* InGaZnO4 in a low-density amorphous state at 4.75 g/cm³, In atom (bonded to 5 O at 2.07 to 2.30 Å), melt-quench model no. 5, without defects: HSE06 on r2SCAN geometries (remark: such values missed their lab check, which had only other elements; a learned potential made the glass) ¹¹⁵In C_Q -223 MHz
* cyclo[CCCH2CH2CCHCHCH2]* + O* → cyclo[CCCH2CHCCHCHCH2]* + OH* on Rh(211): r2SCAN+rVV10//rev-vdW-DF2 (remark: the same calculation in rev-vdW-DF2 missed its lab check; the slab's lower magnetic state isn't used) energy barrier measured from the isolated adsorbed reactants 1.32 eV
* Si3H8* dissociation to SiH3SiHSiH3* and H* on NiSi(010) with mixed Ni/Si termination (indexed with b < a < c): harmonic transition-state theory on r2SCAN+rVV10//rev-vdW-DF2 (remark: the same calculation in rev-vdW-DF2 missed its lab check on barriers; further bonds break past the saddle) log10 γ at 300 °C, γ = reaction probability per gas-surface collision 0.0
* lanthanum-doped wurtzite GaN (33.3% of cation sites), (0001) film, +3% biaxial strain, one Ga32La16N48 SQS, single-domain: DFT (PBEsol) (remark: the same calculation in r2SCAN+rVV10 missed its lab check) piezoelectric charge constant d33,f of a clamped film, perpendicular to the film plane 6.84 pm/V
* gaseous Ti(NH2)(NMe2), name: amido(dimethylamido)titanium: ωB97M-V//ωB97X-D3(BJ) Ti 4s character of the added electron's orbital in the geometry-optimised anion 55 %, Ti 3d character of the added electron's orbital in the geometry-optimised anion 20 %, share of the attached electron's orbital in the relaxed anion not accounted for by the isolated atoms' occupied shells 21 %, root-mean-square radius of the excess electron's orbital at the optimized anion geometry 2.9 Å
* gas-phase dissociation InMe2(iPr)⁻ → InMe(iPr)⁻ + CH3: ωB97M-V//ωB97X-D3(BJ) (remark: not checked against measurements) dissociation energy (T = 0 K) 1.74 eV
* BCl3 on clean monoclinic HfO2(-111), associative (non-dissociative) adsorption at 0.76 nm⁻²: RPBE-D3//r2SCAN+rVV10 (remark: not checked against measurements) adsorption energy (negative if bound) -2.29 eV
* isolated neutral Co–Kr atom pair, different orbitals for different spins, lowest state found: scalar-relativistic r2SCAN Nα − Nβ at R = 0.6 Å 1, Nα − Nβ at R = 0.7 Å 1, Nα − Nβ at R = 0.8 Å 1, Nα − Nβ at R = 0.9 Å 1, Nα − Nβ at R = 1 Å 1, Nα − Nβ at R = 1.1 Å 1